DFT results

Compound	Symmetry	experiment	Theory	Formation energy [eV atom⁻¹]
Ni$_2$HfGa	Fm-3m, #225	-	AM05	-0.6
HoIr	Pm-3m, #221	formation enthalpy = -161 kJ/mol (298 K, high temperature calorimetry)	RPBE	-0.8
rhombohedral KIO$_3$	-	KIO3 (P1): formation enthalpy = -508.2 kJ/mol, or -1.053 eV/atom (298 K)	r2SCAN+D4	-1.0
PbCl2-type SnCl$_2$	-	formation enthalpy = -325.1 kJ/mol (298 K)	HSE06, corrected for spin-orbit coupling	-1.0
InSb$_2$Se$_4$Br	C2/m, #12	-	r2SCAN+D3	-0.5
alpha-SnO	P4/nmm	formation enthalpy = -286 kJ/mol (tetragonal)	HSEsol	-1.3
antifluorite Na$_2$O	-	formation enthalpy = -99.4 kcal/mol (anti-fluorite, 298 K)	RPBE	-1.1
zinc-blende AlP	F-43m, #216	formation enthalpy = -39.8 kcal/mol, or -0.863 eV/atom (298 K)	LDA	-0.6
Ni31Si12	P321	formation enthalpy = -1850 kJ/mol	revPBE	-0.5
C15 LaIr$_2$	-	-	revPBE+D3	-0.7
α-Li$_3$N	-	formation enthalpy = -164.6 kJ/mol (298 K)	MS2	-0.4
monoclinic W$_{18}$O$_{49}$	-	formation enthalpy = -13800 kJ/mol (monoclinic)	MS2	-2.1